Task: estimate the DFT (r2SCAN) result for the Ca-S pair (Ca_Al–S_N) in wurtzite aluminum nitride (q = 0) (remark: such values missed their lab check, which had only other elements).
Answer: Al 2p core-electron binding energy shift ΔCEBE referenced to defect-free bulk (initial-state model, mean of 3 atoms at a distance of 2.8 Å from the defect centre) 0.35 eV, Al 2p core-electron binding energy shift ΔCEBE referenced to defect-free bulk (initial-state model, mean of 3 atoms at a distance of 3.8 Å from the defect centre) -0.16 eV and Al 2p XPS binding energy shift from the pristine host (initial-state approximation, one atom 4.2 Å away from the defect center) 0.43 eV